Computed values

| Formula | Space group | Theory | Result |
|---|---|---|---|
| LaYCo17 | R3m | DFT-r2SCAN | site-projected magnetic moment of La -0.28 μ_B; site-projected magnetic moment of Y -0.28 μ_B |
| PtAu5 | C2/m, monoclinic | DFT-r2SCAN | C44 36.3 GPa; C55 29.4 GPa; C66 24.0 GPa; C15 -3.2 GPa; C25 -6.9 GPa; C35 12.7 GPa |